Simulation summary

According to r²SCAN+rVV10, TiTaMo in I4mm has a magnetic moment of 0.00 μB per atom.
According to r²SCAN+rVV10, monoclinic Ag3SbTe4 in C2/m has a magnetic moment of 0.00 μB per atom.
At the r²SCAN+rVV10 level, triclinic US2O9 in P-1 shows a magnetic moment of 0.00 μB per atom.
At the r²SCAN level, orthorhombic ordered Mg0.75Cd0.25Se in Pmn21 shows a magnetic moment of 0.00 μB per atom.
According to r²SCAN, orthorhombic Sc5Si2S2 in Cmce has a magnetic moment of 0.21 μB per atom.
According to r²SCAN, monoclinic Mg2GaSbN4 in Pc has a magnetic moment of 0.00 μB per atom.
According to HSE, fergusonite thulium orthoniobate (remark: 4f moments left out) has a magnetic moment of 0.00 μB per atom.
At the r²SCAN level, tetragonal ScZrTi2As2 in I4mm shows a magnetic moment of 0.00 μB per atom.
According to r²SCAN+U, rhombohedral InCr(BO3)2 in R-3 (remark: the magnetic order is undecided) has a magnetic moment of 0.30 μB per atom.
According to HSEsol, tetragonal AgCu2SbTe4 in I-42m has a magnetic moment of 0.00 μB per atom.
At the r²SCAN level, orthorhombic Zr2CuGeSi3 in Cmcm shows a magnetic moment of 0.00 μB per atom.
According to r²SCAN+rVV10, orthorhombic CrO(PO4) in Pnma has a magnetic moment of 0.00 μB per atom.